When the (100) surface of VNi3 (Pmmn) (4.0 Å film) is calculated with HSE06, the density of electronic states g(E) within roughly 0.2 eV on either side of the Fermi level is 0.575 states/eV per atom.
We ran r²SCAN on the (100) surface of MgAg2Cu (I4/mmm) (10.0 Å film) and found that its density of electronic states g(E) within roughly 0.2 eV on either side of the Fermi level is 0.331 states/eV per atom.
We ran HSE06 on Ca4YIn5(110) surface (P4/mmm, #123) (d_slab = 10.7 Å) (remark: doubtful) and found that its density of electronic states g(E) within roughly 0.2 eV on either side of the Fermi level is 0.524 states/eV per atom.
When a (10-11) film of yttrium disilicide (thickness ≈ 8 Å, Ga substituted for the outermost Si) is calculated with HSE06, the density of electronic states g(E) within roughly 0.2 eV on either side of the Fermi level is 0.347 states/eV per atom.
We ran HSE06 on the (10-10) surface of IrCo4Pt (P-3m1) (9.0 Å film) and found that its density of electronic states g(E) within roughly 0.2 eV on either side of the Fermi level is 0.322 states/eV per atom, its spin polarisation near the Fermi level is -12.00 % and its maximum local spin moment is 2.359 μ_B.
We ran BLYP on SrY3In2(110) surface (Pmc2_1, #26) (d_slab = 4.7 Å) and found that its density of electronic states g(E) within roughly 0.2 eV on either side of the Fermi level is 1.171 states/eV per atom.
When Y2IrIn (P4/mmm) is calculated with r²SCAN (remark: doubtful), the density of electronic states g(E) within roughly 0.2 eV on either side of the Fermi level is 0.417 states/eV per atom.
When a (110) film of ZrAu2Ga (about 9 Å thick, with Ag for the outermost Au) is calculated with MS-PBEl, the density of electronic states g(E) within roughly 0.2 eV on either side of the Fermi level is 0.595 states/eV per atom.
We ran PBEsol on Hf5Ru4Zn (P4/mmm, #123) and found that its density of electronic states g(E) within roughly 0.2 eV on either side of the Fermi level is 0.197 states/eV per atom, its G_Hill is 93.31 GPa, its E_VRH is 240.3 GPa, its elastic stiffness coefficient c11 is 349.8 GPa, its elastic stiffness coefficient c12 is 111.9 GPa and its elastic stiffness coefficient c13 is 123.9 GPa.
We ran r²SCAN on Ba4InO(001) surface (I4_1/a, #88) (d_slab = 9.0 Å) and found that its density of electronic states g(E) within roughly 0.2 eV on either side of the Fermi level is 1.049 states/eV per atom.
We ran PBEsol on Co2Pd3Ni (P3m1) and found that its density of electronic states g(E) within roughly 0.2 eV on either side of the Fermi level is 1.125 states/eV per atom, its spin polarisation near the Fermi level is -46.34 %, its G_Hill is 74.41 GPa, its E_VRH is 200.1 GPa, its elastic stiffness coefficient c11 is 349.8 GPa and its elastic stiffness coefficient c12 is 162.9 GPa.
We ran AM05 on a (110) film of ZrNi2Ga (thickness ≈ 8 Å, Ge substituted for the outermost Ga) and found that its density of electronic states g(E) within roughly 0.2 eV on either side of the Fermi level is 0.679 states/eV per atom.
We ran PBEsol on Sc2N(11-20) surface (P6_3mc, #186) (d_slab = 8.0 Å) and found that its density of electronic states g(E) within roughly 0.2 eV on either side of the Fermi level is 0.867 states/eV per atom.
We ran PBEsol on YZr4Ru5(110) surface (P4/mmm, #123) (d_slab = 4.6 Å) and found that its density of electronic states g(E) within roughly 0.2 eV on either side of the Fermi level is 0.811 states/eV per atom.
We ran r²SCAN on the (100) surface of IrPd2Zn5 (I4/mmm) (7.8 Å film) (remark: doubtful) and found that its density of electronic states g(E) within roughly 0.2 eV on either side of the Fermi level is 0.416 states/eV per atom.
When MgY2Sc(110) surface (P4/mmm, #123) (d_slab = 7.4 Å) is calculated with r²SCAN, the density of electronic states g(E) within roughly 0.2 eV on either side of the Fermi level is 1.850 states/eV per atom.
We ran PBEsol on Nb2CuZn3(10-10) surface (P6_3/mmc, #194) (d_slab = 13.0 Å) and found that its density of electronic states g(E) within roughly 0.2 eV on either side of the Fermi level is 0.705 states/eV per atom.
We ran r²SCAN on Y2NO(11-20) surface (R-3m, #166) (d_slab = 10.2 Å) and found that its density of electronic states g(E) within roughly 0.2 eV on either side of the Fermi level is 0.306 states/eV per atom.
When SrCaRhGa (R3m, #160) is calculated with rMS-RPBEl, the density of electronic states g(E) within roughly 0.2 eV on either side of the Fermi level is 0.711 states/eV per atom.
We ran HSE06 on YRh2B2C(100) surface (I4/mmm, #139) (d_slab = 9.4 Å) and found that its density of electronic states g(E) within roughly 0.2 eV on either side of the Fermi level is 0.199 states/eV per atom.
We ran PBEsol on Mg3La3IrPd2(10-10) surface (P-62m, #189) (d_slab = 6.5 Å) and found that its density of electronic states g(E) within roughly 0.2 eV on either side of the Fermi level is 0.727 states/eV per atom.
We ran r²SCAN on Zr4Al(001) surface (I4/m, #87) (d_slab = 6.4 Å) and found that its density of electronic states g(E) within roughly 0.2 eV on either side of the Fermi level is 1.074 states/eV per atom.
We ran PBEsol on a (100) film of MnPd2Ga (film thickness ca. 8 Å, Miller indices {110} in the underlying tetragonal lattice, Al substitution at the outermost Ga positions) (remark: doubtful) and found that its density of electronic states g(E) within roughly 0.2 eV on either side of the Fermi level is 0.574 states/eV per atom and its spin polarisation near the Fermi level is -7.82 %.
We ran r²SCAN on Ta4CoSi (I422, #97) and found that its density of electronic states g(E) within roughly 0.2 eV on either side of the Fermi level is 0.852 states/eV per atom.